First-principles data

With transition-state theory on optB88-vdW//r²SCAN+rVV10, we obtain for WF6 adsorbed on a full inhibitor layer of bis(dimethylamino)dimethylsilane (bound by SiMe2(NMe2)2 + H* → SiC4H12N* + C2H7N; 2.1 per nm²) on amorphous SiO2 with 4.1 OH/nm² (lateral cell area 1.45 nm², under 10 Pa of gas) (remark: not checked against measurements; one patch of a glass that a learned potential made; the slab has a lower form; with estimated vibrations) a log10 of the equilibrium fractional coverage by the intact molecule at 400 °C, ignoring reactions of -8.2.